formula  system  functional  remark  solute segregation energy with respect to the most stable solute site in bulk Cu (negative for attraction) [eV]
interstitial F solute at the asymmetric 52.2° Σ75 (3 -4 0)/(2 -11 10) boundary in fcc Cu  site no. 57 of 62 in order of increasing energy from a machine-learning potential, 1.04 solutes per nm²  PBEsol  not checked against measurements; it moved off that site as it relaxed  -1.03